First-principles data

| Compound | Space group | System | observed | Method | Result |
|---|---|---|---|---|---|
| GdScO₃ | Ibca | - | GdScO3 (perovskite, Pnma): density = 6.638 g/cm³ (from unit-cell volume) | r2SCAN | calculated density 6.03 g cm⁻³; E_compound − E_competing phases 63 meV/atom; cohesive energy per atom 7.05 eV/atom |
| Ca₃Mg₄Ga₄ | Immm | - | - | r2SCAN | calculated density 3.19 g cm⁻³; E_compound − E_competing phases 16 meV/atom; cohesive energy per atom 2.59 eV/atom; DOS at the Fermi level 0.55 per eV per atom |
| α-CaAlF5 | C2/c | - | - | r2SCAN | calculated density 2.94 g cm⁻³; E_compound − E_competing phases 5 meV/atom; cohesive energy per atom 5.46 eV/atom |
| NbIr | Pmma | - | NbIr (L1_0, P4/mmm): density = 15.2 g/cm³ | r2SCAN | calculated density 14.92 g cm⁻³; E_compound − E_competing phases 7 meV/atom; cohesive energy per atom 7.33 eV/atom; DOS at the Fermi level 0.77 per eV per atom |
| TiV₂B | Cmcm | non-spin-polarized | - | r2SCAN | calculated density 5.47 g cm⁻³; cohesive energy per atom 5.44 eV/atom; DOS at the Fermi level 0.835 per eV per atom |
| As₄Se₂S | R-3m | - | - | r²SCAN+D4 | calculated density 5.10 g cm⁻³; E_compound − E_competing phases 44 meV/atom; DOS at the Fermi level 0.00 per eV per atom |
| Sr7Cu8MgO16 | C2/m | - | - | r²SCAN+U | calculated density 5.67 g cm⁻³; E_compound − E_competing phases 66 meV/atom |
| BaCuAs | P6₃/mmc | - | - | r2SCAN | calculated density 6.08 g cm⁻³; E_compound − E_competing phases -38 meV/atom; cohesive energy per atom 3.84 eV/atom; DOS at the Fermi level 0.06 per eV per atom |
| LiCaN | Pnma | - | - | r2SCAN | calculated density 2.39 g cm⁻³; E_compound − E_competing phases -37 meV/atom; cohesive energy per atom 3.59 eV/atom |
| Ru₂CrGe | Fm-3m | - | - | r2SCAN | calculated density 10.23 g cm⁻³; E_compound − E_competing phases -165 meV/atom; cohesive energy per atom 5.29 eV/atom |
| ScZr₂Sb | P4₂/mmc | - | - | r²SCAN+rVV10 | calculated density 6.59 g cm⁻³; E_compound − E_competing phases 142 meV/atom; cohesive energy per atom 5.24 eV/atom; DOS at the Fermi level 0.95 per eV per atom |
| Ag₂Ga₂TeS₃ | C2 | - | - | r²SCAN+rVV10 | calculated density 5.19 g cm⁻³; E_compound − E_competing phases 24 meV/atom; cohesive energy per atom 3.54 eV/atom |
| SrNi₂Pt₃ | P6/mmm | - | - | r2SCAN | calculated density 12.94 g cm⁻³; E_compound − E_competing phases 23 meV/atom; cohesive energy per atom 5.20 eV/atom; DOS at the Fermi level 0.59 per eV per atom |
| Ba5In2Bi6 | Pbam | - | - | r²SCAN+rVV10 | calculated density 6.97 g cm⁻³; E_compound − E_competing phases -11 meV/atom; cohesive energy per atom 3.36 eV/atom; DOS at the Fermi level 0.14 per eV per atom |
| Pd4Ag3 | C2/m | - | - | r2SCAN | calculated density 11.21 g cm⁻³; E_compound − E_competing phases 4 meV/atom; cohesive energy per atom 3.63 eV/atom; DOS at the Fermi level 0.67 per eV per atom |
| LaPd5Si3 | Cmcm | - | - | r2SCAN | calculated density 8.13 g cm⁻³; E_compound − E_competing phases 26 meV/atom; cohesive energy per atom 5.08 eV/atom; DOS at the Fermi level 0.33 per eV per atom |